First-principles data

Pt5HgAl2 in Cmmm
functional: DFT-PBEsol
mean density of states in a window of roughly ±0.4 eV centred on E_F: 0.204 states/eV per atom